Calculated properties

## amorphous indium gallium zinc oxide (In:Ga:Zn = 2:1:1 in atomic ratio) with interstitial hydrogen, sample #1, 171 atoms
r2SCAN + transition-state theory results
remark: a learned potential made the glass; not checked against measurements
ratio of the proton's diffusivity to the deuteron's (at 100 °C): 1.9
ratio of the proton's diffusivity to the deuteron's (at 200 °C): 1.6
ratio of the proton's diffusivity to the deuteron's (at 300 °C): 1.5
ratio of the proton's diffusivity to the deuteron's (at 400 °C): 1.4

## diamond(100)(2×1) + 23.7 H/nm², adsorbed on the bare symmetric-dimer surface, periodic surface cell, 1.01 nm² in area
RPBE//r2SCAN+rVV10 results
remark: a rebuilt layer, which a real surface needn't reach; r2SCAN+rVV10 missed its lab check on level shifts; r2SCAN+rVV10's magnetism here may be an artefact
shift of the vacuum level from the unmodified surface (against the potential deep in the slab): -2.73 eV

## elementary step MoCl₄* + Al* → MoCl₃* + AlCl* on Mo(321)
RPBE//rev-vdW-DF2 results
remark: the barrier may be too low, as DFT didn't follow the whole path; a reactant or product has no intact minimum
activation barrier from the separately adsorbed reactants: 0.56 eV

## near-interface Si_In plus H in an a-HfO₂/a-In₂O₃ stack, within non-crystalline In₂O₃, 3.1 Å from interface no. 1
r2SCAN results
remark: one site in one model; the glass itself may hold the carrier; includes a wider rearrangement of the stack; the same calculation in HSE06 missed its lab check
transition level above valence band of amorphous In2O3 (+4/+2): 0.60 eV

## Σ19 (116)[1-10] symmetric tilt grain boundary in CsCl-type NiAl
r2SCAN results
remark: not checked against measurements
grain boundary energy: 1.153 J/m²
excess volume per area: 0.29 Å

## Al3 Ni5 (space group Cmmm), antisite Al on the Ni sublattice (Al_Ni), mult. 4, site sym. 2mm, cell with a < b
r2SCAN + dilute-defect thermodynamics results
remark: not checked against measurements
effective (Arrhenius) formation energy at 300 °C (stoichiometric crystal): 1.56 eV
effective (Arrhenius) formation energy at 300 °C (0.2 at.% excess Al): 1.13 eV
effective (Arrhenius) formation energy at 300 °C (0.2 at.% excess Ni): 1.99 eV

## (100) surface of Si₀.₅Ge₀.₅ with each dimer capped by OH at silicon and H at germanium, the groups alternating sides along the row, surface Ge atom (bonded to H, 2 Si and Ge; 1.6 Å below the surface's top heavy atom; one of 2 alike)
r2SCAN+rVV10 results
remark: one random arrangement of the alloy
bond length Ge-H: 1.54 Å
shortest bond length Ge-Si: 2.40 Å
longest bond length Ge-Si: 2.47 Å
bond length Ge-Ge: 2.44 Å

## GaEt3 adsorbed on bare Co(0001), intact molecule, surface coverage 1.19 nm^-2
r2SCAN+rVV10 results
remark: at best metastable, as a reacted form is lower in r2SCAN+rVV10
deformation energy of the surface: 0.19 eV
deformation energy of the adsorbate: 0.76 eV
interaction energy of the deformed adsorbate and surface: -2.54 eV
nonlocal dispersion term of the adsorption energy: -0.81 eV

## gaseous MoCl3(NEt2)⁻, anion of: trichloro(diethylamido)molybdenum
ωB97M-V//ωB97X-D3(BJ) results
ground-state spin multiplicity: 4

## zinc-blende phase of GaN in which calcium substitution for 6.25% of the cations is compensated by vacancies on 2.08% of the nitrogen sublattice, zero external stress, random alloy modelled by one Ga₄₅Ca₃N₄₇ SQS
LDA results
remark: not checked against measurements
energy relative to the wurtzite phase: 18.7 meV per formula unit

## gas-phase dissociative ionization e⁻ + SnMeF3 → SnF3 + CH3⁺ + 2 e⁻
r2SCAN-D4//ωB97X-D3(BJ) results
remark: not checked against measurements
thermochemical threshold energy at 0 K: 12.90 eV

## sublimation 1/2 Os2(C5HF6N2)2(CO)6(s) → OsC8F6HN2O3(g) (C5HF6N2 has SMILES FC(F)(F)c1cc(C(F)(F)F)[n-]n1), molecular crystal, space group P4̄21m, Z = 2 in the primitive cell
rev-vdW-DF2 results
remark: this method missed its lab check on differences between like compounds; this functional's sublimation energies depend on the pseudopotentials
static sublimation energy (no vibrations): 310.9 kJ/mol
sublimation enthalpy at 298 K: 302.0 kJ/mol

## gas-phase dissociation Cu(acac)(OH2)⁻ (in loosely held pieces) → Cu(OH2) + acac⁻, acac: acetylacetonato
ωB97M-V//ωB97X-D3(BJ) results
remark: not checked against measurements
dissociation energy at 0 K: 1.27 eV

## gas-phase reaction MgH2 + NH3 → MgH(NH2) + H2
ωB97M-V//PBE0-D3(BJ) results
remark: not checked against measurements; the barrier from the reactants' complex may be much higher
activation enthalpy at 298 K (one step, from separated reactants): 14.4 kJ/mol
Gibbs energy of activation at 298 K and 1 bar (one step, from separated reactants): 49 kJ/mol
Gibbs energy of activation at 500 K and 1 bar (one step, from separated reactants): 73 kJ/mol
Gibbs energy of activation at 700 K and 1 bar (one step, from separated reactants): 97 kJ/mol

## Ba1 Pt1 Sb1 (space group P6̄m2)
PBEsol results
remark: without dispersion, so weakly bound layers or chains may lie too far apart
lattice constant a: 4.542 Å
lattice constant c: 4.832 Å
measured: a = 4.535, c = 4.884 Å (ordered AlB2 type)

## gas-phase dissociative electron attachment e⁻ + PH2(vinyl) → PH(vinyl) + H⁻
r2SCAN-D4//ωB97X-D3(BJ) results
remark: not checked against measurements
thermochemical threshold energy at 0 K: 2.34 eV